Computed values

With r2SCAN with the gap of HSE06, with independent particles, we obtain for monoclinic N1 Nb1 O3 Ti1 in P2<sub>1</sub> an imaginary refractive index k of the film at 532 nm of 0.00 and a thin-film refractive index (n) at λ = 532 nm of 2.85.